First-principles data

Crystal & Symmetry & System & Functional & Remark & WF [eV] \\
\hline
Hf2WSi2 & P4/mbm & (100) surface, 9.9 Å film & HSE06 & - & 4.12 \\
TaIrZn$_{2}$ & I-4m2 & (100) slab, 10.4 Å film & mBEEF & - & 4.81 \\
Ta$_{4}$FeCo & I422 & (100) slab, 9.0 Å film & r2SCAN & - & 3.50 \\
Ru3CoAl4 & I4/mmm & (100) surface, 10.4 Å film & r2SCAN & - & 4.79 \\
BaSbAs & P3m1 & (11-20) slab, 12.0 Å film & rev-vdW-DF2 & - & 3.27 \\
Pd$_{5}$Ge & C2/m & (110) slab, 13.3 Å film & PBEsol & - & 5.13 \\
ordered W$_{0.5}$Mo$_{0.5}$SSe & - & Cl$_\text{S}$ center (next to 2 Mo and 1 W) in a sheet, 1 in 12 & N12 & doubtful & 3.39 \\
Zr4N5 & - & (100) film, about 11 Å thick, with O for the outermost N & PBEsol & - & 1.66 \\
Ag$_{3}$Zn$_{3}$In & P6$_{3}$/m & (0001) slab, 7.0 Å film & PBEsol & - & 4.53 \\
CoPdNi$_{2}$ & R3m & (11-20) slab, 5.1 Å film & r2SCAN & - & 4.48 \\
TaRhNiCu & I-4m2 & (100) surface, 5.7 Å film & HSE12s & - & 4.54 \\
Sc$_{4}$PdCu$_{2}$Ga & R-3m & (10-10) slab, 6.6 Å film & GAM & - & 3.26 \\
Pt$_{5}$Cu$_{2}$Ga & Pbam & (100) slab, 5.4 Å film & HISS & - & 5.27 \\
ZrRhCuIn & F-43m & (110) slab, 9.1 Å film & r²SCAN+D3(BJ) & - & 4.00 \\
BaSc$_{2}$S$_{3}$ & P-3m1 & (11-20) slab, 9.5 Å film & LDA & - & 2.58 \\
BaCaZn & P4/mmm & (110) surface, 8.2 Å film & PBEsol & - & 2.70 \\